First-principles data

Compound  System  Method  Result
the first transition state in the aqueous cleavage of the Si-H bond of SiF3-H by HF  3 further explicit waters, etchant at 1 mol/L, associative path; at this point: Si-F forms and 2 H transfers  ωB97M-V/SMD//B3LYP-D4  Wiberg bond index of the Si–H bond to the leaving group 0.86; IAO partial charge of the central Si 1.85 e; IAO charge q(H) of the leaving atom -0.19 e; Si-F Wiberg bond order (forming bond) 0.11
third transition state in the aqueous oxidation of the Si-H bond of Si(OH)F2-H by peracetic acid  3 further explicit waters, etchant at 1 mol/L, multistep oxidation; at this point: Si-O forms  ωB97M-V/SMD//B3LYP-D4  Wiberg bond index of the Si–H bond to the leaving group 0.83; IAO partial charge of the central Si 1.69 e; IAO charge q(H) of the leaving atom -0.23 e; Si-O Wiberg bond order (forming bond) 0.10
the first transition state in the aqueous cleavage of the Si-H bond of Si(SiH3)3-H (a cluster model of silicon) by HO2⁻ (keeping its O-O bond)  3 further explicit waters, etchant at 1 mol/L, associative path; at this point: Si-O forms  ωB97M-V/SMD//B3LYP-D4  Wiberg bond index of the Si–H bond to the leaving group 0.82; IAO partial charge of the central Si 0.12 e; IAO charge q(H) of the leaving atom -0.22 e; Si-O Wiberg bond order (forming bond) 0.17
the intermediate in the aqueous cleavage of the Si-H bond of Si(GeH3)2F-H (a cluster model of SiGe) by F⁻  3 further explicit waters, etchant at 1 mol/L, associative path; at this point: adduct  ωB97M-V/SMD//B3LYP-D4  Wiberg bond index of the Si–H bond to the leaving group 0.91; IAO partial charge of the central Si 0.89 e; IAO charge q(H) of the leaving atom -0.18 e
the second transition state in the aqueous cleavage of the Si-H bond of Si(OSiH3)(SiH3)2-H (a cluster model of silicon's native oxide) by F⁻  3 further explicit waters, etchant at 1 mol/L, associative path; at this point: Si-H breaks and H transfer  ωB97M-V/SMD//B3LYP-D4  Wiberg bond index of the Si–H bond to the leaving group 0.13; IAO partial charge of the central Si 1.07 e; IAO charge q(H) of the leaving atom -0.26 e
first transition state in the aqueous oxidation of the Si-H bond of Si(OH)3-H by peracetic acid  3 further explicit waters, etchant at 1 mol/L, multistep oxidation; at this point: Si-O forms and H transfer  ωB97M-V/SMD//B3LYP-D4  Wiberg bond index of the Si–H bond to the leaving group 0.82; IAO partial charge of the central Si 1.64 e; IAO charge q(H) of the leaving atom -0.23 e; Si-O Wiberg bond order (forming bond) 0.28
intermediate in the aqueous oxidation of the Si-H bond of SiH(GeH3)F-H (a cluster model of SiGe) by H2O2  3 further explicit waters, etchant at 1 mol/L, multistep oxidation; at this point: adduct  ωB97M-V/SMD//B3LYP-D4  Wiberg bond index of the Si–H bond to the leaving group 0.90; IAO partial charge of the central Si 0.96 e; IAO charge q(H) of the leaving atom -0.19 e; WBI of the newly formed Si–O bond 0.41
second transition state in the aqueous oxidation of the Si-H bond of Si(OH)-H on an edge of a ten-atom cage cut from silicon and capped with H, as on a (100) face (a cluster model of silicon) by peracetic acid  3 further explicit waters, etchant at 1 mol/L, multistep oxidation; at this point: H-O forms, Si-H breaks, O-O breaks and 3 H transfers  ωB97M-V/SMD//B3LYP-D4  Wiberg bond index of the Si–H bond to the leaving group 0.60; IAO partial charge of the central Si 0.83 e; IAO charge q(H) of the leaving atom -0.16 e
first intermediate in the aqueous cleavage of the Si-H bond of Si(SiH3)(CH3)(OH)-H (a cluster model of silicon with carbon) by F⁻  3 further explicit waters, etchant at 1 mol/L, associative path; at this point: adduct  ωB97M-V/SMD//B3LYP-D4  Wiberg bond index of the Si–H bond to the leaving group 0.89; IAO partial charge of the central Si 1.10 e; IAO charge q(H) of the leaving atom -0.20 e; WBI of the newly formed Si–F bond 0.33
Si(SiH3)F2–H in an aqueous environment  before the bond indicated by the dash is attacked  ωB97M-V/SMD//B3LYP-D4  Wiberg bond index of the Si–H bond to the leaving group 0.89; IAO partial charge of the central Si 1.35 e; IAO charge q(H) of the leaving atom -0.18 e; HOMO energy -10.514 eV; lowest unoccupied MO energy (orbital may be spatially diffuse) 1.002 eV
aqueous SiH3-H  before any attack on the bond shown by the dash  ωB97M-V/SMD//B3LYP-D4  Wiberg bond index of the Si–H bond to the leaving group 0.97; IAO partial charge of the central Si 0.59 e; IAO charge q(H) of the leaving atom -0.15 e; HOMO energy -12.002 eV; lowest unoccupied MO energy (orbital may be spatially diffuse) 1.336 eV
the first transition state in the aqueous cleavage of the Si-H bond of Si(GeH3)3-H (a cluster model of SiGe) by F⁻  3 further explicit waters, etchant at 1 mol/L, associative path; at this point: Si-F forms  ωB97M-V/SMD//B3LYP-D4  Wiberg bond index of the Si–H bond to the leaving group 0.94; IAO partial charge of the central Si 0.31 e; IAO charge q(H) of the leaving atom -0.12 e; Si-F Wiberg bond order (forming bond) 0.14